Simulation summary

DFT (r2SCAN) gives Sc4NiZnGa2 in R-3m a states at the Fermi level per eV per atom of its element (Sc 3d) of 0.61, a states at the Fermi level per eV per atom of its element (Ni 3d) of 0.52, a states at the Fermi level per eV per atom of its element (Zn 3d) of 0.010, a states at the Fermi level per eV per atom of its element (Ga 4s) of 0.012 and a states at the Fermi level per eV per atom of its element (Ga 4p) of 0.17.
DFT (r2SCAN) gives the V-Ga-Al compound V6Ga2Al in P-1 a shear modulus of 75.8 GPa, a Young's modulus of 198 GPa, a Poisson ratio of 0.31, a density of 6.37 g/cm³, a hydrostatic bulk modulus of 169 GPa and a universal anisotropy index of 0.73.
r2SCAN+rVV10 gives AgYTeSe in Cmm2 a bulk modulus of 54 GPa.
DFT (r2SCAN) predicts that the Y-Fe-Zn compound YFe4Zn in F-43m has a plasma frequency of 3.42 eV, a rms Fermi velocity of 3.60 ×10⁵ m/s, a resistivity times mean free path of 19.0 ×10⁻¹⁶ Ω m² and a spin polarisation of current of 66 %.
DFT (r2SCAN) predicts that the yttrium chromium carbide Y5Cr2C7 in Cmmm has a plasma frequency of 2.34 eV, a rms Fermi velocity of 3.18 ×10⁵ m/s, a resistivity times mean free path of 31.6 ×10⁻¹⁶ Ω m², a lowest plasma frequency of 0.51 eV, a highest plasma frequency of 3.16 eV and a resistivity times mean free path along best axis of 18.5 ×10⁻¹⁶ Ω m².
DFT (r2SCAN) gives Pt6InGe in P4/mmm an electrons per atom (filled shells, Pt 5d) of 9.0, a band centre from the Fermi level (filled shells, Pt 5d) of -3.37 eV, an electrons per atom (filled shells, In 5s) of 1.2, a band centre from the Fermi level (filled shells, In 5s) of -6.40 eV, an electrons per atom (filled shells, In 5p) of 2.0 and a band centre from the Fermi level (filled shells, In 5p) of -4.90 eV.
DFT (r2SCAN) predicts that LaCu2Au4 in I4/mmm has a states at the Fermi level per eV per atom of its element (La 5d) of 1.19, a states at the Fermi level per eV per atom of its element (La 4f) of 0.14, a states at the Fermi level per eV per atom of its element (Cu 3d) of 0.21 and a states at the Fermi level per eV per atom of its element (Au 5d) of 0.077.
DFT (r2SCAN) gives the Hf-Ir compound Hf5Ir3 in P6_3/mcm an energy of formation of -0.85 eV/atom.